Cd<sub>4</sub>SO<sub>3</sub> (Cm, #8) was studied in PBEsol, where its mean distance from S to its 4 nearest neighbours equals 2.462 Å and its mean distance from O to its 4 nearest neighbours equals 2.225 Å.
LaNiSi2 (R-3m) was studied in r2SCAN (remark: without LO-TO splitting), where its top optical phonon equals 329 cm⁻¹.
Ga<sub>2</sub>In<sub>3</sub>As<sub>5</sub> (R3m, #160) was studied in r2SCAN, where its lowest optical phonon at the zone centre (negative if imaginary) equals 34.92 cm⁻¹.
Within LDA, 4H-copper (remark: doubtful) is found to have a mean Fermi velocity of 9.823 10⁵ m/s.
Within PET-OMat-S (machine-learned potential), molybdenum diphosphide (C2/m, #12) is found to have a shear modulus (Hill average) of 92.00 GPa, a Young's modulus (Hill average) of 232.4 GPa, a Poisson's ratio (Hill average) of 0.263, a longitudinal speed of sound in a polycrystal of 6.942 km/s, a transverse speed of sound in a polycrystal of 3.936 km/s and an elastic Debye temperature of 531.7 K.
Within SCAN, YTaB4 (P6/mmm) (on the lattice of YVB4) is found to have a density of states within about 0.2 eV of the Fermi level of 0.138 states/eV per atom.
Na2LiSb (F-43m) was studied in HSE06, where its elastic constant C44 equals 20.57 GPa, its Poisson's ratio (Hill average) equals 0.277, its longitudinal speed of sound in a polycrystal equals 3.791 km/s, its transverse speed of sound in a polycrystal equals 2.106 km/s and its elastic Debye temperature equals 245.7 K.
Within HISS+SOC, TlCdRhCl6 (P312) is found to have an elastic Debye temperature of 155.7 K.
Within PBEsol+D3, Cu4S3O (I-42m) (at 7.5 GPa) is found to have a density of states within about 0.2 eV of the Fermi level of 0.411 states/eV per atom.
Within HSEsol, AlCu (P6/mmm) (+2.4% uniaxial strain along [1-100], other dimensions held) (remark: doubtful: differences from other cells or methods may come from unequal k-meshes, smearings or other settings; without LO-TO splitting) is found to have a top optical phonon of 345 cm⁻¹.
AlGaAu<sub>2</sub>O<sub>4</sub> (Pnnm, #58) was studied in r2SCAN (remark: doubtful: two programs disagree under PBEsol), where its hole mass (harmonic mean over directions) equals 0.893 m_e.
B<sub>2</sub>PAs (P-4m2, #115) (-1.5% biaxial strain in the (100) plane) was studied in HSE06, where its volume equals 12.2 Å³ per atom.